Simulation summary

- Pca2_1 HfO2 (001) slab in vacuum (6 cation layers), polar c axis, 1 H2O adsorbed on each surface per 26 Å² cell, surfaces labeled by the as-cut polarization: HSE06 on r²SCAN+rVV10 geometries (remark: not checked against measurements; the film left that phase as it relaxed, and what it became depends on the search) surface excess energy per unit area relative to the parent crystal and gaseous H2O at 0 K, averaged over both sides 0.408 J/m², relative energy ΔE taking the bulk m-phase (P21/c) and isolated H2O at 0 K as zero 183.6 meV per cation